Computed values

Task: estimate the r²SCAN+rVV10 result for ordered GaSe<sub>0.75</sub>S<sub>0.25</sub> (space group P6<sub>3</sub>/mmc).
Answer: bulk modulus B<sub>0</sub> 33 GPa

Q: What does r2SCAN give for CoCu<sub>6</sub>Ga<sub>3</sub> (space group P4/mmm)?
A: The bulk modulus B<sub>0</sub> is 152 GPa.

Task: estimate the r²SCAN+D4 result for Hf<sub>2</sub>CCl<sub>2</sub> (space group P-3m1).
Answer: bulk modulus B<sub>0</sub> 53 GPa

Q: What does r²SCAN+rVV10 give for zirconium(IV) selenide (space group R-3m)?
A: The bulk modulus B<sub>0</sub> is 33 GPa.

Q: What does PBEsol give for LiIr (space group P-6m2)?
A: The bulk modulus B<sub>0</sub> is 158 GPa.

Q: What does r²SCAN+rVV10 give for TlIn<sub>3</sub>Te<sub>5</sub> (space group R32)?
A: The bulk modulus B<sub>0</sub> is 20 GPa.

Task: estimate the r2SCAN result for CoGa4N5 (space group P3m1).
Answer: bulk modulus B<sub>0</sub> 192 GPa

Task: estimate the r2SCAN result for Hf<sub>2</sub>ZrO (space group Cc).
Answer: bulk modulus B<sub>0</sub> 152 GPa

Q: What does r²SCAN+rVV10 give for K2Se2 (space group P-62m)?
A: The bulk modulus B<sub>0</sub> is 19 GPa.

Task: estimate the r²SCAN+rVV10 result for ordered Rb<sub>2</sub>Te<sub>1.5</sub>S<sub>1.5</sub> (space group P1).
Answer: bulk modulus B<sub>0</sub> 18 GPa

Q: What does r²SCAN+rVV10 give for ordered ZnAs<sub>0.5</sub>P<sub>0.5</sub> (space group P2<sub>1</sub>2<sub>1</sub>2<sub>1</sub>)?
A: The bulk modulus B<sub>0</sub> is 82 GPa.

Q: What does r2SCAN give for Ba<sub>3</sub>Lu<sub>2</sub>YInO<sub>9</sub> (space group R3)?
A: The bulk modulus B<sub>0</sub> is 118 GPa.